{"formula": "diffusion of the Ru_i defect along the Σ = 5 (310)[001] symmetric tilt CSL boundary in RuAl of the CsCl structure type", "xc": "r2SCAN meta-GGA", "remark": "not checked against measurements", "point-defect segregation energy from bulk RuAl (negative if exothermic) [eV]": -3.29}